Computed values

[HSE06 hybrid DFT] 2H-MoS₂ in P6₃/mmc, No. 194, silicon atom occupying a sulfur lattice site (SiS) (remark: not converged with the cell's size): classical CC-diagram barrier to nonradiative electron trapping by a defect of charge 0 = 1.65 eV, emission maximum assuming radiative electron capture by a center of charge 0 = 0.82 eV